isolated slab with 8 metal-atom layers built from bulk ferroelectric Pca21 Hf0.5Zr0.5O2 in the (011) orientation, 1×2 slab, polar along c, layer-by-layer Hf/Zr ordering, each 75 Å² cell carrying 3 added OH⁻ on its positive face and as many H⁺ on its negative face by one-shot HSE06 on r²SCAN+rVV10 orbitals and geometries (remark: not checked against measurements) → E(parent bulk) − E(monoclinic P21/c bulk) 66.1 meV per cation
slab model of the cubic ZrO2 (110) surface (Fm-3m, free-standing, 8 cation layers), uncovered surfaces by PBEsol on r²SCAN+rVV10 geometries (remark: not checked against measurements) → E(parent bulk) − E(monoclinic P21/c bulk) 143.3 meV per cation
isolated slab with 6 metal-atom layers built from bulk ferroelectric Pca21 HfO2 in the (001) orientation, bulk polarization along c, 1×2 supercell, F⁻ bound to the positive termination and F in place of O on the negative one, 3 of each per 52 Å² cell by PBEsol on r²SCAN+rVV10 geometries (remark: not checked against measurements) → E(parent bulk) − E(monoclinic P21/c bulk) 60.0 meV per cation